Calculated properties

amorphous SiO2, one Kr atom, at one cell's lowest site, centred 3.26 Å from the nearest atom of the undisturbed glass, closest contact Kr to O 3.30 Å
functional: r2SCAN+rVV10
remark: not checked against measurements; a learned potential made the glass
incorporation energy E_inc (free-gas reference, negative means bound): -0.33 eV
ZPE correction to the solution energy: 0.01 eV